Computed values

compound & space group & case & theory & theoretical band-gap energy [eV] \\
\hline
In3Al3N4P2 & P3m1 & at 6 GPa & vdW-DF-cx & 0.00 \\
rhombohedral Pb₂Sn₂S₃Se & R3m & +5.4% [0001]/[11̄00] shear strain & HSE & 0.53 \\
V2Sn3S8Se2 & P3m1 & - & r²SCAN & 0.00 \\
tetragonal ZrTi₃Se₈ & P4̄m2 & under biaxial strain of +2% in the (100) plane & MS2 & 0.00 \\